ZrN in P63/mmc, -3% biaxial strain in the (0001) plane by DFT (LDA) (remark: doubtful) -> mean Fermi velocity 5.079 10⁵ m/s
hcp aluminium in P6₃/mmc by PBE+rVV10L (remark: doubtful) -> mean Fermi velocity 14.82 10⁵ m/s
B2 TaRu by optB88-vdW (remark: doubtful) -> mean Fermi velocity 3.078 10⁵ m/s
ZrMoN2 in P-6m2, -2% biaxial strain in the (10-10) plane by DFT-PBE (remark: doubtful) -> mean Fermi velocity 2.604 10⁵ m/s
rock-salt argentous fluoride in Fm3̄m by DFT-PBEsol -> mean Fermi velocity 2.209 10⁵ m/s
NaZn₂ in P6/mmm by DFT-PBEsol (remark: doubtful) -> mean Fermi velocity 8.880 10⁵ m/s
hafnium(III) nitride in P6₃/mmc, -2% isotropic strain within the (0001) plane by DFT (LDA) (remark: doubtful) -> mean Fermi velocity 5.158 10⁵ m/s
metallic silver by DFT-PBE -> mean Fermi velocity 13.88 10⁵ m/s, shear modulus (Hill average) 27.80 GPa, Young's modulus (Hill average) 75.81 GPa, elastic constant C11 112.5 GPa, elastic constant C12 82.56 GPa, elastic constant C44 42.06 GPa; vs expt.: shear modulus 29 GPa (fcc), Young's modulus 75.8 GPa (fcc, average), C11 124 GPa (single crystal, 300 K), C12 89.7 GPa (fcc, single crystal, 298 K), C44 46.1 GPa (A1, single crystal, 298 K, adiabatic)
NaSn₂ in I4/mmm by PW91 (remark: doubtful) -> mean Fermi velocity 8.153 10⁵ m/s
MoGePt in I4mm by optB86b-vdW -> mean Fermi velocity 4.396 10⁵ m/s
TaSiCSn in Pmm2, uniaxial [001] strain of -1% by DFT-PBEsol (remark: doubtful) -> mean Fermi velocity 2.997 10⁵ m/s
alpha-manganese monotelluride in P6₃/mmc, +1% [11̄00] uniaxial strain, lateral dimensions fixed by DFT-PBE -> mean Fermi velocity 2.778 10⁵ m/s, largest spin moment on one atom 3.877 μB, energy relative to the unstrained cell 0.155 meV/atom, uniaxial stress, positive in tension 0.733 GPa; vs expt.: unstrained MnTe (NiAs type, P63/mmc): ordered moment 5 μB (for Mn)
TiSi in P4/nmm by DFT (LDA) (remark: doubtful) -> mean Fermi velocity 2.642 10⁵ m/s
MgZnSe₂ in P4/mmm by optB88-vdW -> mean Fermi velocity 3.394 10⁵ m/s
B2 AlCo in Pm3̄m by optB88-vdW -> mean Fermi velocity 2.938 10⁵ m/s
half-Heusler NbCoSb in F-43m, +1.6% biaxial strain in the (001) plane by DFT (LDA) -> mean Fermi velocity 2.066 10⁵ m/s, energy relative to the unstrained cell 8.678 meV/atom, mean in-plane stress, positive in tension 4.971 GPa
palladium disulfide in P3̄m1, external pressure of 3 GPa by DFT-PBEsol (remark: doubtful) -> mean Fermi velocity 4.797 10⁵ m/s
TlInNP in R3m, at 3 GPa by r2SCAN+SOC (remark: doubtful) -> mean Fermi velocity 3.435 10⁵ m/s
TiWN2 in P4/mmm by DFT-PBE (remark: doubtful) -> mean Fermi velocity 6.124 10⁵ m/s
NaPb₃ in Pm3̄m by DFT-r2SCAN (remark: doubtful) -> mean Fermi velocity 6.339 10⁵ m/s
BaGd in Pm3̄m by DFT-r2SCAN -> mean Fermi velocity 4.007 10⁵ m/s, largest spin moment on one atom 7.035 μB
TiTaRu₂ in Fm3̄m by DFT-PBEsol -> mean Fermi velocity 3.517 10⁵ m/s
PbGeCSe in P3m1, at the lattice parameters of PbSnCSe by DFT (LDA) -> mean Fermi velocity 3.632 10⁵ m/s
delta-TaN in Fm-3m by revPBE -> mean Fermi velocity 9.880 10⁵ m/s
SrZn₂ in P6/mmm, external pressure of 3 GPa by RPBE -> mean Fermi velocity 5.767 10⁵ m/s
TiTa in Pmmn by DFT-r2SCAN (remark: doubtful) -> mean Fermi velocity 3.184 10⁵ m/s
triiron aluminide in Pm3̄m, external pressure of 12 GPa by DFT-PBEsol -> mean Fermi velocity 2.841 10⁵ m/s, largest spin moment on one atom 2.236 μB, enthalpy relative to the Fm-3m structure 30.89 meV/atom; vs expt.: Fe3Al (Fm-3m) at ambient pressure: ordered moment 2.2 μB (for Fe, Fe site with eight Fe neighbours)
Ba₂SbI in P4/mmm, +2.4% isotropic strain within the (001) plane by LDA+SOC -> mean Fermi velocity 2.430 10⁵ m/s
InSbPAs in Pmm2, +1.5% isotropic strain within the (010) plane by PW91 (remark: doubtful) -> mean Fermi velocity 6.185 10⁵ m/s
MgHgBi in F4̄3m by DFT-PBEsol (remark: doubtful) -> mean Fermi velocity 7.844 10⁵ m/s
SiSn in R3̄m by DFT-PBEsol (remark: doubtful) -> mean Fermi velocity 4.822 10⁵ m/s
ZnCdAl in P4mm by DFT-PBE (remark: doubtful) -> mean Fermi velocity 10.39 10⁵ m/s